Calculated properties

1. Ba2OF2 (space group P42/mcm, tetragonal): DFT-r2SCAN bulk modulus B0 32 GPa